First-principles data

B33 NiZr, (001)-oriented surface, d_slab = 8.1 Å; GGA-PBE; WF: 3.9 eV